Computed values

Crystal	Space group	Functional	Mg-site Vzz [×10²¹ V/m²]	Asymmetry parameter of the electric field gradient at Mg	Mg NQCC (absolute value) [MHz]	Highest nuclear quadrupole resonance frequency of magnesium [MHz]	Pd-site Vzz [×10²¹ V/m²]	Asymmetry parameter of the electric field gradient at Pd
rhombohedral Mg2Pd3Sn	R-3m, No. 166	DFT (r2SCAN)	-0.40	0.00	1.93	0.579	-9.81	0.61